Simulation summary

ordered Hf0.5Zr0.5Ge [No. 26] | r²SCAN (remark: metallic, and in good metals electrons carry most of the heat) | bulk over shear modulus 1.82 | longitudinal sound speed 5.00 km/s | transverse sound speed 2.82 km/s | mean sound speed 3.13 km/s | Debye temperature 353 K | minimum lattice thermal conductivity 0.85 W/(m K)
MgRhAu2 [No. 123] | r²SCAN | volume 16.1 Å³ per atom
TaV5Sn2 [No. 115], 119Sn Mössbauer effect | r²SCAN | isomer shift against CaSnO3 or SnO2 (Sn) 1.41 mm/s
Mg2NiSn [No. 194] | r²SCAN | states at the Fermi level 0.28 per eV per atom
Mg5Ag4Ge [No. 123] | r²SCAN | plasma frequency 7.04 eV | rms Fermi velocity 11.1 ×10⁵ m/s | resistivity times mean free path 11.8 ×10⁻¹⁶ Ω m² | lowest plasma frequency 5.97 eV | highest plasma frequency 7.52 eV | resistivity times mean free path along best axis 10.4 ×10⁻¹⁶ Ω m²
NaEu3Ti4O12 [No. 6] | HSE06 | calculated gap of one spin 3.91 eV
Ca3Mg2Fe(CO3)6 [No. 2] | HSE06 | sizes of the largest moments within atomic spheres (Fe) 3.49 μB
FeCo3Ir [No. 12] | r²SCAN | states at the Fermi level per eV per atom of its element (Fe 3d) 0.54 | states at the Fermi level per eV per atom of its element (Co 3d) 0.67 | states at the Fermi level per eV per atom of its element (Ir 5d) 0.49
Fe4Pt5Ga [No. 123] | r²SCAN | net magnetic moment 0.00 μB per atom
Y4CoSn [No. 15] | r²SCAN | calculated band gap with spin-orbit coupling 0.00 eV
Na2Ca2NpO6 [No. 12] | r²SCAN | nearest neighbours (Np–O) 2.04 Å | nearest neighbours (Ca–O) 2.30 Å | nearest neighbours (Na–O) 2.46 Å
Ca8Pt2Bi [No. 12] | r²SCAN | electrons per atom (filled shells, Pt 5d) 9.5 | band centre from the Fermi level (filled shells, Pt 5d) -3.17 eV | electrons per atom (filled shells, Bi 6s) 1.9 | band centre from the Fermi level (filled shells, Bi 6s) -11.02 eV | electrons per atom (filled shells, Bi 6p) 4.9 | band centre from the Fermi level (filled shells, Bi 6p) -2.56 eV
SrMnSbF [No. 129] | r²SCAN | formation energy -2.06 eV per atom
HfIrCu [No. 63] | r²SCAN | colour CIELAB (L*) 78 | colour CIELAB (a*) 3 | colour CIELAB (b*) 7 | colour CIELAB (C*) 7
Ti3RhPdIn3 [P-6] | r²SCAN | electrons per atom (filled shells, Ti 3d) 2.8 | band centre from the Fermi level (filled shells, Ti 3d) -2.00 eV | electrons per atom (filled shells, Rh 4d) 8.3 | band centre from the Fermi level (filled shells, Rh 4d) -3.51 eV | electrons per atom (filled shells, Pd 4d) 9.2 | band centre from the Fermi level (filled shells, Pd 4d) -3.83 eV
AgSn5Te6 [C2/m] | r²SCAN+rVV10 | states at the Fermi level per eV per atom of its element (Ag 4d) 0.13 | states at the Fermi level per eV per atom of its element (Sn 5s) 0.22 | states at the Fermi level per eV per atom of its element (Sn 5p) 0.14 | states at the Fermi level per eV per atom of its element (Te 5s) 0.013 | states at the Fermi level per eV per atom of its element (Te 5p) 0.47